Calculated properties

the reaction RhCp(CO)2* → Rh(cyclo[CCHCHCHCH])(CO)2* + H* on Rh(211) precovered with 1.7 (Cp) per nm², 1.78 nm² cell
functional: optB88-vdW//rev-vdW-DF2
remark: the same calculation in rev-vdW-DF2 missed its lab check on clean surfaces' barriers; the layer rearranges into a higher form than its reference, and a lower one may exist; the search may have missed a lower arrangement of the layer; the barrier may be too low, as DFT didn't follow the whole path; DFT didn't follow the whole path; the saddle is mainly another motion than the bond's breaking
E$_{TS}$ relative to the gas-phase reactant: -3.31 eV

reaction Ti(N(CH3)2)2Cl2* → Ti(N(CH3)2)Cl2* + N(CH3)2* on Si-terminated C54-TiSi2(111) precovered with 13.9 H per nm², in-plane cell area 1.36 nm²
functional: RPBE//rev-vdW-DF2
remark: the surface itself rearranges; the layer rearranges into a higher form than its reference, and a lower one may exist; may include a further rebuilding of the surface; getting through the layer probably has a higher barrier
E$_{TS}$ relative to the gas-phase reactant: 1.95 eV

reaction SiH2Cl2* → SiH2Cl* + Cl* on Si-terminated PtSi(011) (axes b < a < c) precovered with 6.3 Cl per nm², in-plane cell area 1.58 nm²
functional: RPBE//rev-vdW-DF2
remark: the barrier may be too high, as the path starts above the reactants' lowest state; the surface itself rearranges; the layer rearranges into a higher form than its reference, and a lower one may exist
E$_{TS}$ relative to the gas-phase reactant: 3.51 eV

formation of iPr-amd* and SiH$_{3}$* from SiH$_{3}$N(C(CH$_{3}$)(NCH(CH$_{3}$)$_{2}$))(CH(CH$_{3}$)$_{2}$)* on the (111) surface of copper, iPr-amd: N,N'-diisopropylacetamidinate
functional: rev-vdW-DF2
remark: this method missed its lab check
E$_{TS}$ relative to the gas-phase reactant: -0.41 eV

dissociation of adsorbed MoO$_{2}$I$_{2}$ into adsorbed MoO$_{2}$I and I on H-precovered Mo(321) (10.8 H atoms per nm²), in-plane cell area 1.11 nm²
functional: r²SCAN+rVV10//rev-vdW-DF2
remark: the same calculation in rev-vdW-DF2 missed its lab check on clean surfaces' barriers; the layer rearranges into a higher form than its reference, and a lower one may exist
E$_{TS}$ relative to the gas-phase reactant: -5.73 eV
transition-state destabilisation relative to the clean surface, both energies referenced to the gas (positive = less stable): 1.91 eV

I loss from adsorbed AlI$_{3}$ to give AlI$_{2}$* and I* on the Al/Rh termination of RhAl(110) after preadsorption of 5.9 Cl atoms nm⁻², in-plane cell area 1.01 nm²
functional: r²SCAN+rVV10//rev-vdW-DF2
remark: the same calculation in rev-vdW-DF2 missed its lab check on clean surfaces' barriers; the saddle has no imaginary mode on a rigid slab
E$_{TS}$ relative to the gas-phase reactant: -1.73 eV

formation of COOH* and H* from HCOOH* on the Ru(0001) slab with Cp preadsorbed at a surface density of 1.3 nm⁻², in-plane cell area 1.59 nm²
functional: rev-vdW-DF2
remark: this method missed its lab check on clean surfaces' barriers; any barrier to entering the layer is left out
E$_{TS}$ relative to the gas-phase reactant: -0.57 eV

reaction AlH3(N(CH3)3)* → AlH2(N(CH3)3)* + H* on Al/Ir-terminated IrAl(110) precovered with 3.9 Al per nm², in-plane cell area 1.02 nm²
functional: r²SCAN+rVV10//rev-vdW-DF2
remark: the same calculation in rev-vdW-DF2 missed its lab check on clean surfaces' barriers; the barrier may be far too high, as the path may not begin at the reactant's lowest pose; the saddle has no imaginary mode on a rigid slab; an earlier saddle may be higher
E$_{TS}$ relative to the gas-phase reactant: -2.02 eV
transition-state destabilisation relative to the clean surface, both energies referenced to the gas (positive = less stable): 2.04 eV

SiCl$_{4}$(ads) → SiCl$_{3}$(ads) + Cl(ads) on WSi$_{2}$(112) (tetragonal, Si termination, O precoverage 12.1 nm⁻²), in-plane cell area 1.24 nm²
functional: optB88-vdW//rev-vdW-DF2
remark: the same calculation in rev-vdW-DF2 missed its lab check on clean surfaces' barriers; the barrier may be too high, as the path starts above the reactants' lowest state; the surface itself rearranges; the layer rearranges into a higher form than its reference, and a lower one may exist; may include a further rebuilding of the surface; the barrier may be too low, as DFT didn't follow the whole path
E$_{TS}$ relative to the gas-phase reactant: 1.33 eV

the reaction Cu(dmap)2* → Cu(dmap)* + dmap* on Al-terminated θ-CuAl2(001) precovered with 10.9 O per nm², 1.83 nm² cell, dmap: 1-dimethylamino-2-propoxide
functional: rev-vdW-DF2
remark: this method missed its lab check on clean surfaces' barriers; the layer has a lower arrangement that the search missed; the surface itself rearranges; the layer rearranges into a higher form than its reference, and a lower one may exist
E$_{TS}$ relative to the gas-phase reactant: -3.47 eV

the reaction Co(tmeda)Cl2* → CoCl2* + tmeda* on Si-terminated CoSi2(111) precovered with 6.1 I per nm², 1.49 nm² cell, tmeda: tetramethylethylenediamine
functional: r²SCAN+rVV10//rev-vdW-DF2
remark: the same calculation in rev-vdW-DF2 missed its lab check on clean surfaces' barriers; the layer rearranges into a higher form than its reference, and a lower one may exist; the search may have missed a lower arrangement of the layer; getting through the layer probably has a higher barrier; the top lies below the separated reactants or products
E$_{TS}$ relative to the gas-phase reactant: -0.11 eV

the reaction Ni(CH2CHCH2)2* → Ni(CH2CHCH2)(CH2CHCH)* + H* on Al/Ni-terminated NiAl(110) precovered with 5.3 C2H5 per nm², 0.94 nm² cell
functional: RPBE//rev-vdW-DF2
remark: the layer has a lower arrangement that the search missed; the layer rearranges into a higher form than its reference, and a lower one may exist
E$_{TS}$ relative to the gas-phase reactant: 3.89 eV

elementary step *HCOOH → *COOH + *H on Ir(111) in the presence of 1.9 adsorbed MeCp per nm², in-plane cell area 1.61 nm²
functional: RPBE//rev-vdW-DF2
remark: any barrier to entering the layer is left out
E$_{TS}$ relative to the gas-phase reactant: 0.86 eV

reaction Al(CH3)2Cl* → Al(CH3)Cl* + CH3* on Al-terminated γ-TiAl(110) precovered with 6.6 I per nm², in-plane cell area 1.37 nm²
functional: RPBE//rev-vdW-DF2
remark: the saddle has no imaginary mode on a rigid slab; the surface itself rearranges; the layer rearranges into a higher form than its reference, and a lower one may exist; may include a further rebuilding of the surface
E$_{TS}$ relative to the gas-phase reactant: 3.11 eV

MoO$_{2}$Br$_{2}$(ads) → MoOBr$_{2}$(ads) + O(ads) on MoSi$_{2}$(112) (tetragonal, Si termination, Br precoverage 6.5 nm⁻²), in-plane cell area 1.24 nm²
functional: optB88-vdW//rev-vdW-DF2
remark: the same calculation in rev-vdW-DF2 missed its lab check on clean surfaces' barriers; the layer has a lower arrangement that the search missed; the saddle has no imaginary mode on a rigid slab; the surface itself rearranges
E$_{TS}$ relative to the gas-phase reactant: -0.90 eV
transition-state destabilisation relative to the clean surface, both energies referenced to the gas (positive = less stable): 1.83 eV

reaction Ru(CO)4* → Ru(CO)3* + CO* on Ru/Si-terminated CsCl-type RuSi(110) precovered with 16.5 Ru per nm², in-plane cell area 0.97 nm²
functional: rev-vdW-DF2
remark: this method missed its lab check on clean surfaces' barriers; the program warned about an electronic state
E$_{TS}$ relative to the gas-phase reactant: -5.39 eV

Cl transfer to the surface (MoOCl$_{4}$* → MoOCl$_{3}$* + Cl*) on the Si-terminated Mo$_{3}$Si(110) slab with a preadsorbed O layer of 14.8 atoms nm⁻², in-plane cell area 1.35 nm²
functional: RPBE//rev-vdW-DF2
remark: the layer has a lower arrangement that the search missed; the surface itself rearranges; the layer rearranges into a higher form than its reference, and a lower one may exist; any barrier to entering the layer is left out
E$_{TS}$ relative to the gas-phase reactant: 1.91 eV

Co(CH$_{2}$CHCH$_{2}$)(CO)$_{3}$* → Co(CH$_{2}$CHCH)(CO)$_{3}$* + H* on Co(0001)
functional: r²SCAN+rVV10//rev-vdW-DF2
remark: the same calculation in rev-vdW-DF2 missed its lab check; its magnetic state may differ from rev-vdW-DF2's; it probably has a faster way to split
E$_{TS}$ relative to the gas-phase reactant: -1.97 eV

Ta(CH$_{3}$)$_{3}$Cl$_{2}$* → Ta(CH$_{3}$)$_{2}$Cl$_{2}$* + CH$_{3}$* on Ta-precovered, Si-terminated TaSi$_{2}$(10$\bar{1}$2) (17.7 Ta/nm²), in-plane cell area 1.53 nm²
functional: optB88-vdW//rev-vdW-DF2
remark: the same calculation in rev-vdW-DF2 missed its lab check on clean surfaces' barriers; the layer has a lower arrangement that the search missed; the surface itself rearranges; the saddle is mainly another motion than the bond's breaking
E$_{TS}$ relative to the gas-phase reactant: -4.61 eV
transition-state destabilisation relative to the clean surface, both energies referenced to the gas (positive = less stable): -3.81 eV

the reaction AlH3(N(CH3)3)* → AlH3* + N(CH3)3* on Al-terminated Al3Ta(110) precovered with 7.2 Br per nm², 1.4 nm² cell
functional: optB88-vdW//rev-vdW-DF2
remark: the same calculation in rev-vdW-DF2 missed its lab check on clean surfaces' barriers; the layer has a lower arrangement that the search missed; the surface itself rearranges; may include a further rebuilding of the surface; the saddle is mainly another motion than the bond's breaking
E$_{TS}$ relative to the gas-phase reactant: -0.41 eV

reaction H2* → 2 H* on Si-terminated MnP-type RhSi(011) (axes b < a < c) precovered with 15.2 H per nm², in-plane cell area 1.58 nm²
functional: optB88-vdW//rev-vdW-DF2
remark: the same calculation in rev-vdW-DF2 missed its lab check on clean surfaces' barriers; any barrier to entering the layer is left out
E$_{TS}$ relative to the gas-phase reactant: 0.37 eV

reaction Ni(CH2CHCH2)(Cp)* → Ni(CH2CHCH)(Cp)* + H* on Ni/Si-terminated NiSi(111) precovered with 4.3 I per nm², in-plane cell area 1.16 nm²
functional: RPBE//rev-vdW-DF2
remark: the layer rearranges into a higher form than its reference, and a lower one may exist; any barrier to entering the layer is left out
E$_{TS}$ relative to the gas-phase reactant: 1.81 eV

reaction Si2H6* → 2 SiH3* on Ni-terminated δ-Ni2Si(100) (axes b < a < c) precovered with 2.9 PF3 per nm², in-plane cell area 1.05 nm²
functional: optB88-vdW//rev-vdW-DF2
remark: the same calculation in rev-vdW-DF2 missed its lab check on clean surfaces' barriers; the barrier may be too high, as the path starts above the reactants' lowest state; the saddle has no imaginary mode on a rigid slab; the layer rearranges into a higher form than its reference, and a lower one may exist; the barrier may be too low, as DFT didn't follow the whole path; an earlier saddle may be higher
E$_{TS}$ relative to the gas-phase reactant: -1.67 eV

reaction AlH3(N(CH3)3)* → AlH3* + N(CH3)3* on Al-terminated Al3Ti(110) precovered with 7.1 Br per nm², in-plane cell area 1.4 nm²
functional: r²SCAN+rVV10//rev-vdW-DF2
remark: the same calculation in rev-vdW-DF2 missed its lab check on clean surfaces' barriers; the surface itself rearranges; the layer rearranges into a lower form than its reference; the search may have missed a lower arrangement of the layer; may include a further rebuilding of the surface; only an estimate, as no saddle converged
E$_{TS}$ relative to the gas-phase reactant: 0.25 eV
transition-state destabilisation relative to the clean surface, both energies referenced to the gas (positive = less stable): 1.23 eV

SiH$_{3}$N(CH$_{3}$)$_{2}$* → N(CH$_{3}$)$_{2}$* + SiH$_{3}$* over CoSi(100) terminated by Co and Si, PF$_{3}$ precoverage 4.3 nm⁻², in-plane cell area 1.17 nm²
functional: optB88-vdW//rev-vdW-DF2
remark: the same calculation in rev-vdW-DF2 missed its lab check on clean surfaces' barriers; only an estimate, as no saddle converged
E$_{TS}$ relative to the gas-phase reactant: 0.91 eV
transition-state destabilisation relative to the clean surface, both energies referenced to the gas (positive = less stable): 1.85 eV

loss of the acetylacetonate ligand from Al(acac)(CH$_{3}$)$_{2}$* giving Al(CH$_{3}$)$_{2}$* + acac* on Ni(111), acac: acetylacetonate
functional: optB88-vdW//rev-vdW-DF2
remark: the same calculation in rev-vdW-DF2 missed its lab check; DFT didn't follow the whole path
E$_{TS}$ relative to the gas-phase reactant: -0.48 eV